Simulation summary

## ScPtRhIn [F-43m, #216]
DFT (r2SCAN) results
density of states within about 0.2 eV of the Fermi level: 0.702 states/eV per atom
mean Fermi velocity: 4.848 10⁵ m/s
Drude plasma energy (mean over directions): 5.832 eV
resistivity times mean free path, ρλ (mean over directions): 8.688 10⁻¹⁶ Ω m²